HSE06 with spin–orbit coupling predicts that the AlAs₁₋ₓSbₓ (x = 0.375)–AlAs₁₋ₓSbₓ (x = 0.5) heterointerface (substrate: GaAs₀.₅Sb₀.₅(001)) has an electron barrier from the first layer into the second of 0.0987 eV, a hole barrier from the first layer into the second of -0.0739 eV, a calculated first layer's gap of 1.48 eV and a calculated second layer's gap of 1.50 eV.
r2SCAN+rVV10 with HSE06 band edges gives P63/mmc Nb2AlC(0001) on Pnma YCuS2(100) (remark: this method failed a lab check: a barrier's change between two metals on one substrate) an electron barrier of 0.656 eV and a hole barrier of 2.00 eV.
r2SCAN+rVV10 with HSE06 band edges gives I4/mmm NbPd3(001) on C2/c Bi2Se3O10(100) (remark: this method failed a lab check: a barrier's change between two metals on one substrate) an electron barrier of 1.66 eV and a hole barrier of 3.03 eV.
r2SCAN+rVV10 gives PtTeSe on Bi2Se3 a binding energy of 15.0 meV/Å², a spacing of 3.25 Å and an interface dipole of 0.0750 eV.
r2SCAN+rVV10 with HSE06 band edges predicts that P-3m1 MgBr2(0001) on F-43m InSb(110) has a valence offset (film less substrate) of -3.37 eV and a conduction offset (film less substrate) of 2.00 eV.
r2SCAN+rVV10 gives the NaCl (100)/Sr₂TiO₄ (001) interface a work of separation of 0.905 J/m², a shortest distance across of 2.42 Å and an interface dipole of 1.31 eV.
r2SCAN+rVV10 predicts that the Na (100)/Pd₃B (110) interface has a work of separation of 1.66 J/m², a shortest distance across of 2.64 Å and a contact potential of -2.27 eV.
r2SCAN+rVV10 with HSE06 band edges predicts that the NiWO₄ (120)/monoclinic BiVO₄ (010) interface has a valence offset (film less substrate) of 0.107 eV and a conduction offset (film less substrate) of 0.855 eV.
r2SCAN+rVV10 with HSE06 band edges predicts that a ZrSSe/HfSe₂ heterobilayer (remark: this method failed a lab check: barrier for holes) has a hole barrier from the lower sheet into the upper of 0.433 eV.
r2SCAN+rVV10 gives the NaBr (100)/cubic CuI (100) interface a work of separation of 0.276 J/m², a shortest distance across of 2.47 Å and an interface dipole of -1.46 eV.
r2SCAN+rVV10 gives Pnma CaH2(001) on F-43m AlSb(110) a work of separation of 0.966 J/m², a shortest distance across of 1.72 Å and an interface dipole of -2.10 eV.
r2SCAN+rVV10 with HSE06 band edges gives the HgCdTe₂ (001) [zincblende (100)]/MgSb₂O₆ (001) interface, fit 2 a valence offset (film less substrate) of 1.68 eV and a conduction offset (film less substrate) of -1.16 eV.
r2SCAN+rVV10 predicts that R-3m LiRhO2(0001) on P63/mmc BN(0001) has a work of separation of 0.420 J/m², a shortest distance across of 2.43 Å and an interface dipole of 0.135 eV.
r2SCAN+rVV10 predicts that SrLaN4 [P4/mmm] (partner: Cu(111)) has a work of adhesion to Cu(111) by r2SCAN+rVV10 of 1.27 J/m², a wetting ratio with Cu(111) by r2SCAN+rVV10 of 0.34 and an energy of the interface with Cu(111) by r2SCAN+rVV10 of 1.26 J/m².
r2SCAN+rVV10 predicts that Ni (001)/bixbyite-structured Sc₂O₃ (110) has a spacing of 1.96 Å.
HSE06 with spin–orbit coupling gives CdS0.75Se0.0625Te0.1875/CdS0.8125Te0.1875 on CdS0.8125Te0.1875(001) an electron barrier from the first layer into the second of 0.0165 eV, a hole barrier from the first layer into the second of -0.0328 eV, a calculated first layer's gap of 1.55 eV and a calculated second layer's gap of 1.53 eV.
r2SCAN+rVV10 predicts that the Cu₃NbSe₄ (110)/MoSe₂ (0001) interface has a work of separation of 0.354 J/m², a shortest distance across of 2.36 Å and an interface dipole of 0.398 eV.
r2SCAN+rVV10 with HSE06 band edges predicts that TaRu (101) on top of MgSb₂O₆ (100) (remark: this method failed a lab check: a barrier's change between two metals on one substrate) has an electron barrier of -0.285 eV and a hole barrier of 3.56 eV.
r2SCAN+rVV10 gives the Rb₂O (111)/RhF₃ (0001) interface a work of separation of 2.45 J/m², a shortest distance across of 1.94 Å and an interface dipole of -4.37 eV.
r2SCAN+rVV10 with HSE06 band edges gives the Ca₂PI (101̄4)/Ge (100) interface a valence offset (film less substrate) of -1.41 eV and a conduction offset (film less substrate) of 0.240 eV.
HSE06 with spin–orbit coupling predicts that the GaAs₁₋ₓSbₓ (x = 0.6875)–Al₀.₈₇₅Ga₀.₁₂₅As₀.₄₃₇₅Sb₀.₅₆₂₅ heterointerface (substrate: In₀.₂₅Ga₀.₇₅As(001)) has an electron barrier from the first layer into the second of 0.0199 eV, a hole barrier from the first layer into the second of 0.525 eV, a calculated first layer's gap of 0.727 eV and a calculated second layer's gap of 1.27 eV.
r2SCAN+rVV10 gives the W₂C (010)/TbMg (110) interface, fit 2 a work of separation of 3.86 J/m² and a shortest distance across of 2.32 Å.
r2SCAN+rVV10 with HSE06 band edges predicts that the AlP (110)/RuS₂ (100) interface has a valence offset (film less substrate) of 0.169 eV and a conduction offset (film less substrate) of 0.686 eV.
r2SCAN+rVV10 with HSE06 band edges predicts that the ZnSe (100)/BaSrTi₂O₆ (110) [perovskite (100)] interface, fit 2 has a valence offset (film less substrate) of 1.71 eV and a conduction offset (film less substrate) of 0.751 eV.
r2SCAN+rVV10 with HSE06 band edges gives HfSi (001) on top of tetragonal PbTiO₃ (100) (remark: this method failed a lab check: a barrier's change between two metals on one substrate) an electron barrier of 0.224 eV and a hole barrier of 2.63 eV.
r2SCAN gives the Ge (111)/CaGe₂ interface an interface energy of 0.136 J/m².
HSE06 with spin–orbit coupling gives the InₓGa₁₋ₓP (x = 0.5)–InₓGa₁₋ₓAs (x = 0.0625) heterointerface (substrate: In₀.₂₅Al₀.₇₅As(001)) an electron barrier from the first layer into the second of -0.310 eV, a hole barrier from the first layer into the second of -0.423 eV, a calculated first layer's gap of 1.68 eV and a calculated second layer's gap of 0.945 eV.
r2SCAN+rVV10 with HSE06 band edges predicts that Fe₃Si (100) on top of NaYS₂ (101̄4) (remark: this method failed a lab check: a barrier's change between two metals on one substrate) has an electron barrier of 0.713 eV and a hole barrier of 2.47 eV.
r2SCAN+rVV10 with HSE06 band edges predicts that Fm-3m Al(100) on P63mc ZnO(10-10) (remark: this method failed a lab check: a barrier's change between two metals on one substrate) has an electron barrier of -0.168 eV and a hole barrier of 2.69 eV. When Al on ZnO is measured, the Schottky barrier for electrons is 0 eV (single crystal, nonpolar face, vacuum-cleaved).
r2SCAN gives Cr₂Mn₃Ga [#123] an energy of formation of -0.06 eV/atom.
r2SCAN+rVV10 predicts that the Ag₂SO₄ (111)/LaCuO₂ (112̄0) interface has a work of separation of 1.23 J/m², a shortest distance across of 2.23 Å and an interface dipole of 1.00 eV.
r2SCAN+rVV10 predicts that the Ag (111)/hexagonal La (0001) interface has a work of separation of 2.25 J/m², a shortest distance across of 2.99 Å and a contact potential of 1.11 eV.